Task: estimate the HSEsol result for the (1 1 0) face of orthorhombic IrPdSi2 [Pmc21, #26] (slab thickness = 9.0 Å).
Answer: density of states within about 0.2 eV of the Fermi energy 0.299 states/eV per atom

Q: What does PBEsol give for the (10-10) face of hexagonal Y2ScGa6 [P6/mmm, #191] (slab thickness = 6.3 Å)?
A: The density of states within about 0.2 eV of the Fermi energy is 0.767 states/eV per atom.

Task: estimate the r2SCAN+D4 result for the (10-10) surface of CuAuO2 [P63/mmc] (7.7 Å film).
Answer: density of states within about 0.2 eV of the Fermi energy 0.417 states/eV per atom and maximum atom-resolved spin moment 0.000 Bohr magnetons

Task: estimate the r2SCAN result for a (110)-oriented film of Ti4CuZn (thickness of about 10 Å, with substitution of the outermost Cu by Ni).
Answer: density of states within about 0.2 eV of the Fermi energy 0.731 states/eV per atom, near-EF spin polarization 4.88 % and maximum atom-resolved spin moment 1.165 Bohr magnetons

Task: estimate the HSE06 result for the (1 0 1) face of tetragonal La2NiAl4Ge2 [I4/mmm, #139] (slab thickness = 16.6 Å).
Answer: density of states within about 0.2 eV of the Fermi energy 0.305 states/eV per atom

Task: estimate the PBEsol result for the (11-20) face of rhombohedral PtPdAgB [R3m, #160] (slab thickness = 6.1 Å) (remark: doubtful).
Answer: density of states within about 0.2 eV of the Fermi energy 0.286 states/eV per atom

Task: estimate the SCAN+rVV10 result for Nb3W [R-3m].
Answer: density of states within about 0.2 eV of the Fermi energy 1.122 states/eV per atom and ⟨vF⟩ 5.640 10⁵ m/s

Task: estimate the PBEsol result for monoclinic Y3Cu4Si2 [C2/m, #12].
Answer: density of states within about 0.2 eV of the Fermi energy 0.432 states/eV per atom, Hill shear modulus 49.49 GPa, modulus of elasticity (Hill average) 127.0 GPa, isotropic Poisson ratio (VRH) 0.283, longitudinal sound velocity vl (polycrystalline) 5.246 km/s and polycrystalline transverse sound velocity 2.885 km/s